Computed values

| Formula | Symmetry | Case | Theory | Remark | Result |
|---|---|---|---|---|---|
| OH-covered amorphous SiO₂ (4.1 nm⁻²) | - | etch step (*O)2SiF2 + H2O(g) → (*O)SiF2(OH) + *OH (H2O breaking the Si-O back bond), initial bond lengths at one Si site: Si–F 1.58 and 1.58 Å, Si–O 1.59 and 1.61 Å, cell area 1.45 nm² | RPBE//r2SCAN+rVV10 | r2SCAN+rVV10 missed its lab check on barriers; one patch of a glass that a learned potential made; one site of one small amorphous model; the reference surface relaxed to a lower form; the surface is metastable, as it has a lower form | activation barrier relative to the adsorbed state 0.87 eV; E_TS relative to the separated reactants 0.99 eV; transition-state energy relative to the final state, E_TS − E_FS 0.87 eV; effective barrier, defined as the largest rise from any state to a later state 0.99 eV |
| GaInO₄Zn | P2/m | chromium incorporated on the gallium sublattice (Cr_Ga), Ga and Zn ordered in rows, charge +2, spin 1/2, about Cs symmetry, nucleus: Cr with 5 O at 1.63 to 2.15 Å, part of the defect and with the most spin | PBEsol on HSE06 geometries | transition-metal guests' couplings missed their lab check; the orbital term is left out, and may be large | A_iso(⁵³Cr) 24.3 MHz; anisotropic hyperfine constant b of ⁵³Cr (A∥ = a + 2b) 24.6 MHz |
| HfO₂ in the centrosymmetric orthorhombic Pbcn structure with tantalum substituting for 3.12% of the cations and nitrogen for 1.56% of the anions | - | fully relaxed, single Hf₃₁TaO₆₃N SQS | r2SCAN+rVV10 | - | effective coordination number (ECN) of Ta 5.4; mean bond length around Ta 1.994 angstrom; effective coordination number (ECN) of Hf 5.8; mean bond length around Hf 2.082 angstrom; effective coordination number (ECN) of O 2.9; mean bond length around O 2.080 angstrom |
| Ga2O3 | C2/m | β-gallia-type structure, axes b < c < a, β = 104°, in uniaxial strain normal to (001), lateral lattice held | DFT (r2SCAN) | past the first instability in r2SCAN; on a coarse k-mesh that may miss the band edges | band gap at the r2SCAN maximum stress 1.93 eV |
| gas-phase dissociative electron attachment e⁻ + ZnMe(OAc) → ZnMe + OAc⁻ | - | - | PBE0-D3(BJ)//ωB97X-D3(BJ) | not checked against measurements | thermochemical threshold at 0 K 1.30 eV |
| O interstitial at the asymmetric 22° (10 9̄ 1̄ 7)/(5 1̄1 6 7) grain boundary in hcp Ru | - | MLIP stability rank 11/136 (rank 1 most stable), solute coverage 0.84 atoms/nm² | r2SCAN + Landauer transport | this method missed its lab check on pure metals' clean boundaries; the solute changed the boundary's structure | additional specific resistance due to the solute 0.009 fΩ m²; area-normalized resistance 0.671 fΩ m²; mean electron reflection probability for incidence from the (10 9̄ 1̄ 7) grain 51.0 %; mean electron reflection probability for incidence from the (5 1̄1 6 7) grain 52.2 %; areal Landauer conductance 0.7689 ×10¹⁵ S/m² |
| reaction MoCp2* → Mo(Cp)* + (Cp)* on Mo(111) | - | - | rev-vdW-DF2 | this method missed its lab check | activation energy from the adsorbed reactant 0.53 eV |
| CH3 adsorbed on Si-terminated CoSi2(111) | - | - | detailed balance with unit sticking on optB88-vdW//rev-vdW-DF2 | the same calculation in rev-vdW-DF2 missed its lab check on binding energies | log10 k_des (s⁻¹) at 200 °C -7.0; log10 k_des (s⁻¹) at 300 °C -3.0; log10 k_des (s⁻¹) at 400 °C -0.2 |
| Si-O bond-breaking step in wet etching of low-k SiCOH (modeled by the Si(CH₃)₃-OSiH₃ cluster) by H₃PO₄ in water | - | microsolvated by 3 additional H2O, c(etchant) = 1 mol/L, direct path without an adduct | LC-ωPBE-D3(BJ)/SMD//B3LYP-D4 | this method missed its lab check | ΔG(separated reactants → reactant complex) at 25 °C 24.9 kJ/mol; G(TS) − G(separated reactants) at 25 °C for forming Si-O, breaking Si-O and transferring 3 H 104.4 kJ/mol; G(product complex) − G(separated reactants) at 25 °C 10.7 kJ/mol |
| 2H-Se₂W | - | tin incorporated on the tungsten sublattice (Sn_W) | hybrid DFT (HSE06) | a charge may not be stable | upper limit of the stable charge-state range 1 e |
| hydrogen-covered silicon (001) 2×1 surface | - | reaction AsH3(g) + H* → AsH2* + H2(g) (exchange with a surface group; the two bonds swap partners) at a surface Ge atom next to Si, 2.36 nm² surface cell | transition-state theory on r2SCAN+rVV10 | not checked against measurements | decadic logarithm of the rate per available site in 1/s, from the gas phase over the barrier, at 1 Torr and 400 °C -9.8; decadic logarithm of the rate per available site in 1/s, from the gas phase over the barrier, at 1 Torr and 600 °C -6.7; decadic logarithm of the rate per available site in 1/s, from the gas phase over the barrier, at 1 Torr and 800 °C -4.8; decadic logarithm of the rate per available site in 1/s, from the gas phase over the barrier, at 1 Torr and 1000 °C -3.4 |
| Si | Fd3̄m | interstitial Mg at the 30° Shockley partial, Burgers vector 1/6⟨112⟩, line along ⟨110⟩, glide plane (111), core structure: glide set, with its core atoms paired along the line, one defect per 15.4 Å of line | HSE06 on r2SCAN geometries | the same calculation in r2SCAN missed its lab check | dislocation binding energy for a Fermi level 0.16 eV above the valence band maximum, positive if attractive 0.94 eV; dislocation binding energy for a Fermi level 1.11 eV above the valence band maximum, positive if attractive 1.57 eV |
| clean (101̄0)-oriented GaN surface | - | C atom (bonded to 3 H and C) of intact adsorbed EtOH, surface concentration Γ = 1.01 nm⁻² | HSE06 ΔSCF on r2SCAN+rVV10 geometries | its lab check passed, but had no case like this; at best metastable, as a reacted form is lower | BE(C 1s) relative to E_vac of the surface prior to adsorption (single-line experimental calibration) 290.06 eV |
| β-Si3N4 | P63/m | B on Si's site next to C on N's site, charge -1, spin 1/2, on the N site with 3 Si at a mean 1.73 Å, about Cs symmetry, nucleus: Si with 4 N at 1.71 to 1.75 Å, 4.1 Å from the atom with the most spin, mean of 2 alike | hybrid DFT (HSE06) | the isotropic part lacks core polarization | Fermi-contact hyperfine coupling a for silicon-29 -2.55 MHz; ²⁹Si dipolar hyperfine coupling T (A∥ = a_iso + 2T) -0.45 MHz |
| F-43m 3C-SiC with B impurities filling 3.12% of the Si sites (N_B = 1.5×10²¹ cm⁻³) | - | neutral dopants arranged periodically, fixed undoped r2SCAN cell, without spin-orbit interaction | DFT (r2SCAN) | not checked against measurements | distance of the Fermi level below the top of the valence band when as many holes are added to the undoped host's rigid bands 0.159 eV; N(E_F) of the undoped host with rigid bands at the same hole concentration 1.3e+22 per eV per cm³ |
| monoclinic HfO₂ | P2₁/c | chromium incorporated on the hafnium sublattice (Cr_Hf), μ_tot(q = 0) = 2 μB, μ_tot(q = -1) = 3 μB | DD-r2SCAN | such barriers missed their lab check, and real ones can be far lower | classical barrier to electron trapping by the defect in charge state 0, from configuration-coordinate curves 2.39 eV |
| stepped (0001̄) surface of 4H-SiC (bilayer step height), all other surface sites capped by H | - | reaction Si2H6(g) → SiH3* + SiH3* (dissociative adsorption; SiH3 goes to the C atom and SiH3 to the Si atom) at an atom of a step's edge and a top atom bonded to it (bare Si and bare C), 2.62 nm² surface cell | ωB97M-V//r2SCAN+rVV10 | r2SCAN+rVV10 missed its lab check on barriers; other bonds change too; the product isn't quite the equation's | reverse barrier height E_b,rev 1.18 eV |
| first transition state in the aqueous cleavage of the Hf-O bond of Hf(OH)3-OY(OH)2(H2O) (a cluster model of doped or mixed HfO2) by HCl | - | 3 further explicit waters, etchant at 1 mol/L, its parts already together, a path on which the metal first binds the new group; at this point: Hf-Cl forms | B3LYP-D4/C-PCM | - | Hf–O distance to the leaving group 2.166 angstrom; imaginary frequency magnitude 124 cm-1; d(Hf–Cl) of the forming bond 3.170 angstrom; angle of the bond being formed to the leaving-group bond 79 deg |
| 5-layer stack of BN in Ab Ba Ac Ba Ab stacking | - | stacking notation starts at the bottom, capitals mark anions | rev-vdW-DF2 with spin-orbit coupling | not checked against measurements | highest valence-band energy minus the top-side vacuum energy, at 0.95 of the way from the Γ point to the K point -6.038 eV; wavefunction weight on layer 1 from the bottom at the valence band edge E_v 32 %; wavefunction weight on layer 2 from the bottom at the valence band edge E_v 18 %; wavefunction weight on layer 3 from the bottom at the valence band edge E_v 0.00 %; wavefunction weight on layer 4 from the bottom at the valence band edge E_v 18 %; wavefunction weight on layer 5 from the bottom at the valence band edge E_v 32 % |
| amorphous InGaO_x (In/Ga = 1/1) | - | Ga atom (bonded to 5 O; 2.04 Å from the defect) at an O vacancy (charge +2; the missing O was bonded to 3 In and 1 Ga; nearest metals Ga at 2.0 Å, In at 2.3 Å, In at 2.5 Å, In at 2.7 Å and In at 3.3 Å) | LAK on r2SCAN geometries | such values missed their lab check; a learned potential made the glass | ⁷¹Ga quadrupolar coupling constant C_Q -23.8 MHz |
| CHNH(ads) → HCN(ads) + H(ads) on Si-terminated RhSi(011) (MnP type, axes b < a < c) | - | - | optB88-vdW//rev-vdW-DF2 | the same calculation in rev-vdW-DF2 missed its lab check | activation energy from the adsorbed reactant 1.46 eV |